Computed values

[PET-OMat-S (machine-learned potential)] Fe3Sn4 [C2/m], at 1.5 GPa: cell volume per atom = 18.5 Å³ per atom
[rev-vdW-DF2] SSe9Sn3W2 [P3m1]: cell volume per atom = 23.6 Å³ per atom